DFT results

[DFT (r2SCAN)] χ-Co₃W, under biaxial strain of +2.4% in the (0001) plane (remark: doubtful): energy relative to the unstrained cell = 23.80 meV/atom, mean in-plane stress, positive in tension = 13.16 GPa
[PET-MAD-S 1.6 (machine-learned potential)] trigonal AgIr₂Rh₃ (space group P3m1), [0001] axis strained uniaxially by -0.75%: energy relative to the unstrained cell = 0.966 meV/atom, uniaxial stress, positive in tension = -2.780 GPa
[DFT-PBEsol] orthorhombic AlGaIn₂Sb₄ (space group Amm2), under biaxial strain of +1% in the (001) plane: energy relative to the unstrained cell = 1.295 meV/atom, mean in-plane stress, positive in tension = 0.659 GPa
[DFT-PBEsol] monoclinic CuNbO₃ (space group C2/m), [001] axis strained uniaxially by +1.5%: energy relative to the unstrained cell = 0.360 meV/atom, uniaxial stress, positive in tension = 1.184 GPa
[DFT-PBEsol] tetragonal Hg₂PoTe (space group P4/mmm), [110] axis strained uniaxially by +3% (remark: doubtful): energy relative to the unstrained cell = 6.718 meV/atom
[MACE-MPA-0 (machine-learned potential)] BaAuSn3 (space group I4mm), -2% biaxial strain in the (001) plane: energy relative to the unstrained cell = 3.229 meV/atom, mean in-plane stress, positive in tension = -0.884 GPa
[HSE06+D3(BJ)] alpha-As, uniaxial [112̄0] strain of +4.5%, laterally clamped: energy relative to the unstrained cell = 20.99 meV/atom, uniaxial stress, positive in tension = 7.050 GPa
[MACE-MPA-0 (machine-learned potential)] orthorhombic AuSi₂ (space group Pbca), [100]–[001] shear strain: +4.5%: energy relative to the unstrained cell = -8.233 meV/atom, shear stress = 0.691 GPa
[EAM (force field)] monoclinic AlMo₄W (space group C2/m), under biaxial strain of +2% in the (001) plane: energy relative to the unstrained cell = 14.68 meV/atom, mean in-plane stress, positive in tension = 7.207 GPa
[PET-OMAD-S+D3(BJ) (machine-learned potential)] In2Ga2SSe3 (space group Pm), -3.6% biaxial strain in the (001) plane, other dimensions held: energy relative to the unstrained cell = 23.20 meV/atom, mean in-plane stress, positive in tension = -4.598 GPa
[r²SCAN+D3(BJ)] monoclinic C₂₂H₁₄N₂O₂S (space group C2/c), under biaxial strain of +0.8% in the (100) plane: energy relative to the unstrained cell = 0.082 meV/atom, mean in-plane stress, positive in tension = 0.153 GPa
[DFT-PBEsol] tetragonal Ag₆O₈SSn (space group I4₁/amd), under biaxial strain of +2% in the (110) plane: energy relative to the unstrained cell = 2.548 meV/atom, mean in-plane stress, positive in tension = 1.567 GPa